Task: estimate the rev-vdW-DF2 result for IrF₆ adsorbed on the Ir(211) surface precovered with 3.7 × 10^14 B atoms/cm² (1.09 nm² cell).
Answer: shortest bond from adsorbate Ir to surface Ir 2.78 Å, shortest bond from adsorbate F to surface Ir 2.09 Å, shortest bond from adsorbate F to surface B 1.41 Å and longest Ir-F bond length within the adsorbate 2.22 Å